{"compound": "pristine (111) facet of Cu", "system": "ordered monolayer of the alcohol C4H10O (R-OH → RO* + ½ H2, R = butyl)", "method": "optB88-vdW on rev-vdW-DF2 geometries", "remark": "not checked against measurements; a small difference, which magnifies errors", "grafting energy per additional molecule between grafting densities of 3.64 and 4.55 nm⁻² (negative = favourable) [eV]": -0.6, "grafting energy per additional molecule between grafting densities of 4.55 and 5.21 nm⁻² (negative = favourable) [eV]": -0.1}
{"compound": "F-terminated amorphous HfO2 (6.7 F nm⁻²)", "system": "inhibitor layer of butanethiol (bound by BuSH + F* → C4H9S* + HF), 1.19 nm² of surface per supercell", "method": "ωB97M-V//r2SCAN+rVV10", "remark": "r2SCAN+rVV10 missed its lab check on layers' densities and losses; one patch of a glass that a learned potential made; sensitive to the site; the slab has a lower form; this layer may not form", "mean reaction energy of the molecules added between 0 and 0.8 per nm² [eV]": 0.00, "mean reaction energy of the molecules added between 0.8 and 1.7 per nm² [eV]": 0.21, "mean reaction energy of the molecules added between 1.7 and 2.5 per nm² [eV]": 0.13, "mean reaction energy of the molecules added between 2.5 and 3.3 per nm² [eV]": 0.56}